1. La2MgRh3Ge4 (P-4m2): r2SCAN lightness (L*) 72, a* 4, b* 4, chroma in the CIE L*a*b* colour space 6
2. Sc₂Ru₃Si₅ (Ibam, No. 72): r2SCAN lightness (L*) 73, a* 0.00, b* -2, chroma in the CIE L*a*b* colour space 2
3. Pd5AgP2 (Immm): r2SCAN lightness (L*) 78, a* 1, b* 9, chroma in the CIE L*a*b* colour space 10
4. Ba₂Sn₆Bi (P3̄m1, No. 164): r2SCAN lightness (L*) 83, a* 2, b* 3, chroma in the CIE L*a*b* colour space 4
5. Y₂Pt₅Ga (I4mm, No. 107): r2SCAN lightness (L*) 82, a* -2, b* 2, chroma in the CIE L*a*b* colour space 3
6. Sr₂IrSi₂ (C2/m, No. 12): r2SCAN lightness (L*) 71, a* -1, b* 1, chroma in the CIE L*a*b* colour space 2
7. YMg₂Pd₄In (R3̄m, No. 166): r2SCAN lightness (L*) 80, a* 3, b* 15, chroma in the CIE L*a*b* colour space 16
8. SrMnFeC₂ (I4̄m2, No. 119): r2SCAN lightness (L*) 71, a* 0.00, b* 10, chroma in the CIE L*a*b* colour space 10